layered perovskite O4Sr2V, +0.8% biaxial strain parallel to (100) by AM05 → magnetic moment 0.12 μB per atom
FI3Rb2V (space group Immm) by HSE06 → magnetic moment 0.43 μB per atom
Cs2F5MoO (space group I4mm) by PBEsol0 → magnetic moment 0.11 μB per atom
Mn3Pt2 (space group P4/mmm), on the lattice of Mn3Ni2 by r2SCAN (remark: doubtful: it relaxed to a cell whose proportions differ from the given one's by over 8%) → magnetic moment 2.09 μB per atom
CuF2 (cupric fluoride) (space group Cmce) by HSE06+D3(BJ) → magnetic moment 0.33 μB per atom
Co2InTi (space group Fm-3m) by OFR2 → magnetic moment 0.26 μB per atom
MoO4Y (space group C2/c) by HSE06 → magnetic moment 0.17 μB per atom
FeMn4Pd3 (space group P4/mmm) by HSE06 → magnetic moment 2.65 μB per atom